Computed values

Q: What does GGA-PBEsol give for LaAsO4 [I4_1/amd, No. 141]?
A: The elastic constant C33 is 263.5 GPa, the elastic constant C44 is 40.01 GPa, the Poisson's ratio (Hill average) is 0.359, the longitudinal speed of sound in a polycrystal is 5.656 km/s, the transverse speed of sound in a polycrystal is 2.653 km/s and the elastic Debye temperature is 361.6 K.

Task: estimate the GGA-PBEsol result for Cr4Sn [I4/m].
Answer: elastic constant C33 381.4 GPa, elastic constant C44 118.1 GPa, Poisson's ratio (Hill average) 0.292, longitudinal speed of sound in a polycrystal 6.609 km/s, transverse speed of sound in a polycrystal 3.582 km/s and elastic Debye temperature 508.9 K

Q: What does GGA-PBEsol give for CsKNaAs [P-3m1, No. 164]?
A: The elastic constant C33 is 11.83 GPa, the elastic constant C44 is 9.71 GPa, the Poisson's ratio (Hill average) is 0.230, the longitudinal speed of sound in a polycrystal is 2.756 km/s, the transverse speed of sound in a polycrystal is 1.631 km/s and the elastic Debye temperature is 163.8 K.

Task: estimate the r²SCAN result for Y2Pt3PdGa2 [P3m1, No. 156].
Answer: elastic constant C33 184.9 GPa, elastic constant C44 49.08 GPa, Poisson's ratio (Hill average) 0.349, longitudinal speed of sound in a polycrystal 4.158 km/s, transverse speed of sound in a polycrystal 2.005 km/s and elastic Debye temperature 253.0 K

Q: What does r²SCAN give for Nb4W2RhCu [R-3m, No. 166]?
A: The elastic constant C33 is 342.9 GPa, the elastic constant C44 is 62.77 GPa, the Poisson's ratio (Hill average) is 0.352, the longitudinal speed of sound in a polycrystal is 5.229 km/s, the transverse speed of sound in a polycrystal is 2.499 km/s and the elastic Debye temperature is 330.1 K.

Q: What does r²SCAN give for YSc2As3 [I4/mmm, No. 139]?
A: The elastic constant C33 is 198.1 GPa, the elastic constant C44 is 45.66 GPa, the Poisson's ratio (Hill average) is 0.227, the longitudinal speed of sound in a polycrystal is 5.691 km/s, the transverse speed of sound in a polycrystal is 3.384 km/s and the elastic Debye temperature is 397.7 K.

Task: estimate the r²SCAN result for RbPbBi [P6_3mc, No. 186].
Answer: elastic constant C33 26.48 GPa, elastic constant C44 12.11 GPa, Poisson's ratio (Hill average) 0.268, longitudinal speed of sound in a polycrystal 2.249 km/s, transverse speed of sound in a polycrystal 1.267 km/s and elastic Debye temperature 120.1 K

Task: estimate the HISS result for TaRu4Al3 [P4/mmm, No. 123].
Answer: elastic constant C33 480.5 GPa, elastic constant C44 121.6 GPa, Poisson's ratio (Hill average) 0.263, longitudinal speed of sound in a polycrystal 6.644 km/s, transverse speed of sound in a polycrystal 3.765 km/s and elastic Debye temperature 522.0 K

Task: estimate the GGA-PBEsol result for RuRhCo2Al4 [I4/mmm, No. 139].
Answer: elastic constant C33 364.4 GPa, elastic constant C44 135.3 GPa, Poisson's ratio (Hill average) 0.242, longitudinal speed of sound in a polycrystal 7.159 km/s, transverse speed of sound in a polycrystal 4.178 km/s and elastic Debye temperature 598.8 K

Q: What does r²SCAN give for NbAu4 [I4/m, No. 87]?
A: The elastic constant C33 is 204.4 GPa, the elastic constant C44 is 29.31 GPa, the Poisson's ratio (Hill average) is 0.434, the longitudinal speed of sound in a polycrystal is 3.502 km/s, the transverse speed of sound in a polycrystal is 1.199 km/s and the elastic Debye temperature is 156.7 K.

Task: estimate the rVV10 result for C4Cl3CoO4Ge [R3, No. 146].
Answer: elastic constant C33 27.78 GPa, elastic constant C44 5.00 GPa and Poisson's ratio (Hill average) 0.326

Task: estimate the r²SCAN result for MgS [P6_3mc, No. 186] (started as P63mc).
Answer: elastic constant C33 102.3 GPa, elastic constant C44 18.68 GPa, Poisson's ratio (Hill average) 0.343, longitudinal speed of sound in a polycrystal 6.585 km/s, transverse speed of sound in a polycrystal 3.220 km/s and elastic Debye temperature 381.0 K

Task: estimate the rVV10 result for CaRuAs [P4/nmm, No. 129].
Answer: elastic constant C33 72.72 GPa, elastic constant C44 34.72 GPa and Poisson's ratio (Hill average) 0.257

Task: estimate the GGA-PBEsol result for SrAu3Pb [P4/nmm, No. 129].
Answer: elastic constant C33 122.7 GPa, elastic constant C44 14.40 GPa and Poisson's ratio (Hill average) 0.414

Task: estimate the GGA-PBEsol result for Sc4InGaC2 [R-3m, No. 166].
Answer: elastic constant C33 171.1 GPa, elastic constant C44 25.03 GPa, Poisson's ratio (Hill average) 0.348, longitudinal speed of sound in a polycrystal 5.298 km/s, transverse speed of sound in a polycrystal 2.561 km/s and elastic Debye temperature 331.1 K

Task: estimate the LDA result for Zn3SeTe2 [I-4m2, No. 119].
Answer: elastic constant C33 83.08 GPa, elastic constant C44 33.89 GPa, Poisson's ratio (Hill average) 0.331, longitudinal speed of sound in a polycrystal 4.102 km/s, transverse speed of sound in a polycrystal 2.062 km/s and elastic Debye temperature 235.0 K

Task: estimate the GGA-PBEsol result for TaMoCo5Rh [P4/mmm].
Answer: elastic constant C33 427.1 GPa, elastic constant C44 195.9 GPa, Poisson's ratio (Hill average) 0.267, longitudinal speed of sound in a polycrystal 6.456 km/s, transverse speed of sound in a polycrystal 3.641 km/s and elastic Debye temperature 529.3 K

Task: estimate the GGA-PBEsol result for BaAgTeF [P4/nmm].
Answer: elastic constant C33 51.01 GPa, elastic constant C44 16.83 GPa, Poisson's ratio (Hill average) 0.336, longitudinal speed of sound in a polycrystal 3.268 km/s, transverse speed of sound in a polycrystal 1.624 km/s and elastic Debye temperature 188.6 K

Q: What does r²SCAN give for Y2AsBi [P4/mmm, No. 123]?
A: The elastic constant C33 is 160.7 GPa, the elastic constant C44 is 33.16 GPa, the Poisson's ratio (Hill average) is 0.230, the longitudinal speed of sound in a polycrystal is 4.341 km/s, the transverse speed of sound in a polycrystal is 2.570 km/s and the elastic Debye temperature is 278.4 K.

Task: estimate the r²SCAN result for Ta6Ni7 [R-3m].
Answer: elastic constant C33 413.9 GPa, elastic constant C44 92.52 GPa, Poisson's ratio (Hill average) 0.300, longitudinal speed of sound in a polycrystal 5.188 km/s, transverse speed of sound in a polycrystal 2.771 km/s and elastic Debye temperature 386.0 K

Q: What does GGA-PBEsol give for ZrNiAuSi2 [I-4m2]?
A: The elastic constant C33 is 280.3 GPa, the elastic constant C44 is 67.92 GPa, the Poisson's ratio (Hill average) is 0.332, the longitudinal speed of sound in a polycrystal is 5.388 km/s, the transverse speed of sound in a polycrystal is 2.701 km/s and the elastic Debye temperature is 365.4 K.

Task: estimate the r²SCAN result for MnAl6Ge2 [P-62m, No. 189] (on the lattice of MnAl6Si2).
Answer: elastic constant C33 154.3 GPa, elastic constant C44 67.89 GPa, Poisson's ratio (Hill average) 0.274, longitudinal speed of sound in a polycrystal 6.668 km/s, transverse speed of sound in a polycrystal 3.720 km/s and elastic Debye temperature 498.8 K

Task: estimate the rVV10 result for LaAgAuGa2 [P4/nmm, No. 129].
Answer: elastic constant C33 89.19 GPa, elastic constant C44 30.12 GPa, Poisson's ratio (Hill average) 0.373, longitudinal speed of sound in a polycrystal 3.435 km/s, transverse speed of sound in a polycrystal 1.543 km/s and elastic Debye temperature 184.9 K

Q: What does r²SCAN give for ZrFeSi [P4/nmm, No. 129]?
A: The elastic constant C33 is 251.9 GPa, the elastic constant C44 is 72.23 GPa, the Poisson's ratio (Hill average) is 0.250, the longitudinal speed of sound in a polycrystal is 6.548 km/s, the transverse speed of sound in a polycrystal is 3.781 km/s and the elastic Debye temperature is 503.4 K.